r2SCAN run on Y2CuZn3 (Pmm2, No. 25) (remark: metallic, and in good metals electrons carry most of the heat) finished: Pugh's ductility index (B/G) = 2.28, longitudinal wave speed cL = 4.41 km s⁻¹, vt = 2.32 km s⁻¹, average speed of sound = 2.60 km s⁻¹, Debye temp. = 287 K, minimum lattice thermal conductivity κ_min = 0.69 W m-1 K-1
r²SCAN+rVV10 run on Ta2VS6 (C2/m, No. 12) finished: DOS at EF = 0.28 per eV per atom